We ran MS2 on orthorhombic CoZrH3 (Cmcm) (spin-unpolarized) and found that its density of states within about 0.2 eV of the Fermi energy is 0.471 states/eV per atom. When NaMnF4 (P21/c) (spins alternating (001) planes) is calculated with GGA-PBE, the magnetic moment is 0.00 μ_B/atom. We ran GGA-PBEsol on trigonal RuRhAl (P3m1) (lattice fixed to that of CoRhAl) and found that its calculated band gap is 0.00 eV. When cubic NaBaCeAsO6 (F-43m) is calculated with MACE-MPA-0 (machine-learned potential), the lowest zone-centre optic mode frequency (negative when imaginary) is 13.02 1/cm.